With PBEsol+DMFT, we obtain for a (010)-oriented film of titanium tantalum oxide (TiTaO4) (about 11 Å thick (on the ordered crystal's own axes)) a largest paramagnetic-state d-shell local moment at long times of 0.908 Bohr magnetons and a largest equal-time local magnetic moment of any d shell of 1.344 Bohr magnetons.
Calculations on the (001) facet of hafnium niobium carbide (Hf2Nb2C3) (No. 12) (10.7 Å film) with r2SCAN yield a mean nearest-neighbour distance of 2.155 Å, a slab thickness between the outermost nuclei of 8.942 Å and a closest atom–atom distance of 2.033 Å.
With r2SCAN+rVV10, we obtain for the rocksalt yttrium antimonide (001) surface (No. 225) (12.2 Å film) an electronic density of states near the Fermi level (within about 0.2 eV) of 0.075 states/eV per atom.
Calculations on TaNbCr2Mo8 intermetallic (No. 12) with N12 yield a calculated E_g of 0.00 eV.
Calculations on Hf3S4Te2 (P3m1) with LDA yield an electronic density of states near the Fermi level (within about 0.4 eV) of 0.233 states/eV per atom.
With PBEsol, we obtain for a neutral La vacancy in calcium lanthanum copper silicide (CaLa2Cu4Si4) (No. 71) (33-atom cell, from the pure elements) an E_form of 4.65 eV.
Calculations on a neutral Ge vacancy in GeSiN2O (Pmm2) (40-atom cell) with HSE06 yield a mean outward displacement of first-shell atoms from the defect site of 0.115 Å and a largest displacement of a host atom of 0.236 Å.
With mBEEF, we obtain for scandium hafnium nitride (ScHfN2) (No. 123) an electronic density of states near the Fermi level (within about 0.4 eV) of 0.216 states/eV per atom.
With HSE06@PBE, we obtain for the θ-alumina (100) surface (11.5 Å film) an EA of 1.97 eV. In the lab, Al2O3 (phase not stated) shows an electron affinity of 1.92 eV.
With PET-OMat-S (machine-learned potential), we obtain for Mn3ReO6 (P21/c) (remark: not the ground state) a mean atomic volume of 11.5 A^3/atom.
With MS2, we obtain for Ga3InP3As (No. 6) a calculated E_g of 1.28 eV.
Calculations on a neutral Cu vacancy in V6RhCu intermetallic (No. 200) (32-atom cell) with r2SCAN yield a mean outward displacement of first-shell atoms from the defect site of -0.009 Å and a largest displacement of a host atom of 0.010 Å.